Simulation summary

Q: What does r²SCAN+rVV10 give for Ag2In2SiSe6 (#9)?
A: The minimum Si–Se interatomic distance is 2.25 angstrom, the minimum In–Se interatomic distance is 2.61 angstrom and the minimum Ag–Se interatomic distance is 2.64 angstrom.

Q: What does r2SCAN meta-GGA give for Ru7B3 (#186)?
A: The minimum Ru–B interatomic distance is 2.12 angstrom.

Q: What does r²SCAN+rVV10 give for Cu2PtF6 (#15)?
A: The minimum Cu–F interatomic distance is 1.86 angstrom and the minimum Pt–F interatomic distance is 1.96 angstrom.

Task: estimate the r2SCAN meta-GGA result for La6Ni2Pd (#71).
Answer: dNN(Ni–Ni) 2.58 angstrom, minimum La–Ni interatomic distance 2.69 angstrom and minimum La–Pd interatomic distance 2.97 angstrom

Task: estimate the r2SCAN meta-GGA result for stoiberite (Cu5V2O10).
Answer: minimum V–O interatomic distance 1.65 angstrom and minimum Cu–O interatomic distance 1.88 angstrom

Task: estimate the r2SCAN meta-GGA result for Ca6Zn16N (#229).
Answer: minimum Ca–N interatomic distance 2.39 angstrom and dNN(Zn–Zn) 2.61 angstrom

Q: What does r2SCAN meta-GGA give for Cd2SnGeP4 (#82)?
A: The minimum Ge–P interatomic distance is 2.34 angstrom, the minimum Sn–P interatomic distance is 2.52 angstrom and the minimum Cd–P interatomic distance is 2.56 angstrom.

Q: What does r²SCAN+U give for bavsiite (BaVSi2O7)?
A: The minimum V–O interatomic distance is 1.60 angstrom, the minimum Si–O interatomic distance is 1.61 angstrom and the minimum Ba–O interatomic distance is 2.77 angstrom.